ZnRhRuV (110) (No. 216) (6.3 Å slab) was studied in r2SCAN meta-GGA, where its work function equals 4.7 eV. Within HSE06 hybrid DFT, substitutional Sc on the Zr site in ZrPbTl₂Se₄ (No. 15) (site fraction 1/4) (remark: doubtful: it includes the strain energy of another functional's geometry) is found to have a substitution energy of 0.2 eV. Neutral antisite S on the Se sublattice (site 2 of 2) in a sheet of Zr₃S₂Se₄ (supercell size: 27 atoms, reference: pure elements) was studied in r2SCAN meta-GGA, where its formation energy equals -0.4 eV. Within r2SCAN meta-GGA, neutral antisite Be on the Ta sublattice in Ta₂Be₁₇ (No. 166) (38 atoms per supercell) is found to have a mean outward shift of the defect site's first shell of neighbours of 0.000 Å and a largest shift of a host atom of 0.118 Å. A neutral F interstitial in Ga6P3As2Sb (Pm) (24-atom cell, from the pure elements) was studied in SevenNet-l3i5 (machine-learned potential), where its formation energy equals -1.9 eV. Within DFT (PBEsol), neutral antisite Co on the Al sublattice in Al₂PtCo₂IrTi₂ (No. 115) (32 atoms per supercell) is found to have a density of states within about 0.4 eV of the Fermi level of 0.693 states/eV per atom, a spin polarisation near the Fermi level of -0.29 %, a net spin moment of the cell of 8.95 μB and a largest spin moment on one atom of 1.396 μB. Within HSE06 hybrid DFT, neutral interstitial La in TlLa₃C (No. 221) (35 atoms per supercell) is found to have a density of states within about 0.4 eV of the Fermi level of 0.402 states/eV per atom. Within rev-vdW-DF2, a sheet of Nb2Sn3S10 (C2/m) (2 layers) is found to have a cleavage energy of 0.4 J/m2.